First-principles data

Q: What does GGA-PBE give for the (100) tetragonal K2PtH4 surface (I4/mmm, #139) (11.3 Å thick layer) (remark: doubtful: it includes the strain energy of another functional's geometry)?
A: The surface energy σ is 0.3 J m-2.

Q: What does PET-OMAD-S (machine-learned potential) give for the (100) surface of Ti2Mo2CN (I-4m2) (6.3 Å film)?
A: The surface energy σ is 2.1 J m-2.

Task: estimate the PBE+D3(BJ) result for the (100) orthorhombic ordered InAs0.5Sb0.5 surface (Pmn21, #31) (9.1 Å thick layer) (remark: doubtful: it includes the strain energy of another functional's geometry).
Answer: surface energy σ 0.5 J m-2

Q: What does PW91 give for the (110) surface of zinc-blende GaSb (F-43m) (13.2 Å film) (remark: doubtful: it includes the strain energy of another functional's geometry)?
A: The surface energy σ is 0.5 J m-2.